Calculated properties

* TiMo [Pm-3m, cubic]: r²SCAN density 7.586 g/cm³, mean distance to the nearest neighbour 2.735 Å, lattice constant a 3.158 Å, shortest distance from Mo to another atom 2.735 Å
* dhcp palladium: PBEsol density 12.07 g/cm³, mean distance to the nearest neighbour 2.737 Å, lattice constant a 2.737 Å, lattice constant c 9.028 Å, shortest distance from Pd to another atom 2.737 Å; vs lab value: Pd (cubic, Fm-3m): density 12 g/cm³ (293 K)
* indium monoantimonide (InSb), ε_biax = +3% in the (001) plane: PBEsol density 5.526 g/cm³, mean distance to the nearest neighbour 2.850 Å, shortest distance from In to its first shell of neighbours 2.850 Å, longest distance from In to its first shell of neighbours 2.850 Å, strain normal to the (001) plane -3.379 %; vs lab value: unstrained InSb (cubic -43m, F-43m): density 5770 kg/m³
* GaAlP2 [Cm, monoclinic]: PBEsol density 3.246 g/cm³, mean distance to the nearest neighbour 2.358 Å, lattice constant a 14.31 Å, lattice constant b 3.848 Å, lattice constant c 6.662 Å, β of the conventional cell 117.7 °